Calculated properties

ordered Hf₀.₆Zr₀.₄Se₂, free-standing 2D crystal; r²SCAN; VBM depth below vacuum 5.80 eV